## clean Al(111), ordered monolayer of the phosphonic acid C12H24F3O3P (R-PO(OH)2 → RPO3H* + ½ H2, R = 12,12,12-trifluorododecyl), molecular coverage 4.15 nm⁻², 2 per periodic cell
optB88-vdW on rev-vdW-DF2 geometries results
remark: not checked against measurements; a thicker slab binds a little more weakly
grafting energy per molecule from the vapour onto the ungrafted surface (favourable when negative): -4.06 eV

## the reaction Zr(CH3O)* → Zr* + CH3O* on Al-terminated D023-ZrAl3(110)
r2SCAN+rVV10//rev-vdW-DF2 results
remark: the same calculation in rev-vdW-DF2 missed its lab check
E_TS − E_IS, with the adsorbed reactant as initial state: 1.48 eV

## hydroxylated rutile SnO2(110) with 4.7 terminal OH and 4.7 bridging OH per nm², reaction O-H* + ZnMe2 → O-ZnMe* + CH4 (first ligand exchange), A = 1.29 nm² per surface cell
r2SCAN+rVV10 results
remark: sensitive to the slab's thickness
Zn-O bond length of the newly formed bond in the product: 1.93 angstrom

## antipolar orthorhombic (Pbca) HfO2 with Be on 3.12% of the cation sites and compensating vacancies on 1.56% of the O sites, clamped to the polar phase's (001) plane at +2% biaxial strain, in its own lowest orientation, one quasi-random Hf31BeO63 cell
r²SCAN results
remark: not checked against measurements
shortest axis of the pseudocubic unit cell: 4.935 angstrom
middle pseudocubic lattice parameter: 5.146 angstrom
largest pseudocubic lattice parameter: 5.353 angstrom

## a free-standing (101) film of 6 cation layers cut from tetragonal (P42/nmc) Hf0.5Zr0.5O2, indexed on a 3.6 × 3.6 × 5.2 Å cell, Hf and Zr in alternate planes, 1×2 cell, bare, doped with 1 Si for Hf per 90 Å² cell, dopants in the second cation layer at the face with the lower vacuum level before doping
r2SCAN+rVV10 results
remark: this method missed its lab check
silicon segregation energy ΔE_seg (zero at the film center, negative = more stable): -0.139 eV per Si

## isolated Nb adatom on single-layer hexagonal BN
HSE06+D3(BJ)//r2SCAN+rVV10 results
remark: the same calculation in r2SCAN+rVV10 missed its lab check on metal adatoms
adatom adsorption energy E_ads (gas-phase atom as zero, negative if bound): -0.907 eV

## the gas-phase ligand exchange NbH2F3 + AlH3 → NbH3F2 + AlH2F
PW6B95-D3(BJ)//ωB97X-D3(BJ) results
remark: not checked against measurements
heat of reaction ΔH at 298 K: -60.5 kJ mol⁻¹

## bare HfO2(-111) (monoclinic), reaction SiH3(NiPr2) → SiH3* + NiPr2* (dissociative adsorption), in-plane supercell area of 1.31 nm²
r2SCAN+rVV10 results
ZPE(TS) − ZPE(adsorbed reactants): -0.01 eV
zero-point energy correction to the transition-state energy relative to the separated reactants: 0.02 eV
zero-point vibrational energy (ZPVE) correction to the adsorption energy prior to reaction: 0.02 eV
ZPE correction to the reaction energy, separated reactants to product: 0.02 eV

## cubic TiN [Fm-3m], O atom adsorption on the (100) surface, unreconstructed vicinal (501) surface, steps along [010], 10.5 Å terraces, one O per 8.4 Å of step, O at the step bonded to 1 step-foot Ti and 1 step-edge Ti
r2SCAN+rVV10 on rescaled PBEsol geometries results
remark: not checked against measurements; a single point with large forces left, so relaxing it would change the energy
relative energy ΔE with respect to the most favorable terrace site: -1.55 eV

## InP, interstitial Ca diffusion, path: the lowest for long-range travel, charge +2
PBEsol results
diffusion energy barrier: 1.30 eV

## SiH3(NMe2) adsorbed on hydroxylated tetragonal SrTiO3(001), SrO-ended, with 3.3 OH that bridge two Sr and 3.3 lattice OH per nm², molecular adsorption, coverage 0.83 nm⁻²
r2SCAN+rVV10 results
remark: the real surface's reconstruction is left out; the surface is metastable, as it has a lower form; a bond of the surface opens
d_min(C_ads-Sr_surf): 2.99 angstrom
d_min(N_ads-Sr_surf): 2.62 angstrom
d_min(H_ads-Sr_surf): 2.40 angstrom
d_min(Si_ads-O_surf): 1.82 angstrom
largest change in Si-N bond length on adsorption: 0.198 angstrom
largest change in Si-H bond length on adsorption: 0.122 angstrom

## W54N36O10 (amorphous), melt-quench model, fixed atomic positions
LDA + Kubo-Greenwood on PBEsol geometries results
remark: the same calculation in r2SCAN missed its lab check on glasses; a learned potential made the glass
electrical resistivity in the T → 0 limit: 260 μΩ·cm

## Al(CH2CHCH2)[N(CH3)2]2 adsorbed on Al-terminated Ni2Al3(10-11)
RPBE//rev-vdW-DF2 results
remark: the same calculation in rev-vdW-DF2 missed its lab check on binding energies
harmonic ΔG_ads at 200 °C, 10 Pa: 0.30 eV
harmonic ΔG_ads at 300 °C, 10 Pa: 0.66 eV
harmonic ΔG_ads at 400 °C, 10 Pa: 1.03 eV

## diamond cubic Si [Fd-3m], Au on Si's site next to Se on Si's site, net spin 2 μB at charge +1 and 1 μB at charge 0
DD-r2SCAN results
remark: the spin is unsure; such values missed their lab check
vertical PL energy, conduction band electron captured by the defect at q = +1: 0.49 eV
vertical absorption energy for exciting an electron from the defect at charge 0 to the conduction band: 0.80 eV
vertical luminescence energy for valence-band hole capture, initial defect charge 0: 0.35 eV
Franck-Condon photoionization energy for hole release from charge +1: 0.66 eV

## ZnO, Pd substitutional on Zn (Pd_Zn), charge +1, spin 3/2, about C3v symmetry, nucleus: O with 3 Zn at 2.01 to 2.02 Å and 1 Pd at 2.03 Å, 2.03 Å from the atom with the most spin, mean of 3 alike
HSE06 results
¹⁷O HFC principal value A_ii (lowest in magnitude): -9.84 MHz
oxygen-17 hyperfine interaction tensor eigenvalue with the middle absolute value: -12.2 MHz
oxygen-17 hyperfine interaction tensor eigenvalue farthest from zero: -45.7 MHz
core correction A_1c to the ¹⁷O Fermi-contact hyperfine coupling: 14.3 MHz

## the gas-phase protolysis WBr5 + (CH3)3CNH2 → W((CH3)3CNH)Br4 + HBr
r2SCAN-D4//ωB97X-D3(BJ) results
remark: the same calculation in ωB97M-V missed its lab check on activation energies; strong spin-orbit coupling is left out
activation enthalpy ΔH‡ at 298 K for the doublet pathway from isolated reactants: 16.2 kJ mol⁻¹